B1WC gives ScInSe2 (space group P63/mmc) (+2% biaxial strain in the (0001) plane, other dimensions held) a computed minimum direct band gap of 1.626 eV, a strain energy per atom of 5.767 meV atom⁻¹ and an average in-plane normal stress (+ tensile, − compressive) of 2.057 GPa.
TM predicts that SrMg (space group #221) has a volume per atom of 35.4 Å³/atom.